First-principles data

Crystal  System  Method  Remark  avg. bond length (stretching bonds) [Å]
amorphous SiO2 with 4.1 OH per nm²  band of the C-H stretch of CH2 bonded to C and N (mixed with the antisymmetric C-H stretch of CH2 bonded to two C; the highest in wavenumber of 3 such; 2 modes per cell) at the reacting site after the step O-H* + SiMe3(NC4H8) → O-SiMe2(NC4H8)* + CH4, 1.5 nm² cell  rev-vdW-DF2  one small patch, and a learned potential made the glass; the product may have lower forms  1.101